When random substitution of molybdenum by tungsten in cubic Mo (space group Im-3m) (12.0 defects per 100 lattice sites) is calculated with PBEsol, the typical distance from W to the nearest W is 2.92 Å, the typical distance from W to the nearest Mo is 2.70 Å and the typical distance from Mo to the nearest Mo is 2.70 Å.